Simulation summary

Formula  Space group  Theory  Volume-specific absorption cross-section σ_abs/V of a small sphere in H₂O (400–700 nm) [μm²/μm³]  Volume-specific absorption cross-section σ_abs/V of a small sphere in H₂O (700–1350 nm) [μm²/μm³]
tetragonal Hf2MnFe  P4/mmm  r²SCAN  16  8.8
rhombohedral Zr2Zn2C  R-3m  r²SCAN  13  3.0